Computed values

formula	symmetry	system	functional	remark	substitution energy [eV]
IrNi<sub>3</sub>La<sub>2</sub>Ge<sub>4</sub>	Cmm2	indium substitutional on germanium (In<sub>Ge</sub>) (next to 2 Ir and 2 Ni), site fraction 1/12	rVV10	doubtful: it includes the strain energy of another functional's geometry	0.7